DFT results

- ScF3 (Pm-3m): DFT (r2SCAN) density 2.59 g/cm³, E$_{coh}$ 5.92 eV atom⁻¹ [experiment: density = 2.5 g/cm³, cohesive energy = 5.86 eV per atom (heats of formation)]
- CrMnSb$_2$ (No. 164): DFT (r2SCAN) density 6.71 g/cm³, energy above the convex hull of competing phases 5 meV atom⁻¹, E$_{coh}$ 3.14 eV atom⁻¹, DOS at the Fermi level 0.36 per eV per atom